sodium scandium hafnium oxide NaScHf2O6 (space group I-42m, No. 121), in the NaScTi2O6 lattice / BLYP / calculated band-gap energy: 3.3 eV
beryllium zinc oxide BeZnO2 (space group P3m1, No. 156), biaxially strained by -0.75% in the (0001) plane / PBE0@PBE / calculated band-gap energy: 4.7 eV